## trigonal As2BiY3 (P-3m1), (10-10) slab, 3.6 Å film
HSE06 results
computed band gap: 0.0 eV

## monoclinic B4Nb3V (Pc)
r2SCAN+D3(BJ) results
computed band gap: 0.0 eV

## monoclinic CuS3SrY (P2_1/m), (010) slab, 3.9 Å film
HSE06 results
computed band gap: 3.0 eV

## La3ScO6 (Amm2), (010) surface, 18.7 Å film
HSE12s+SOC results
computed band gap: 4.1 eV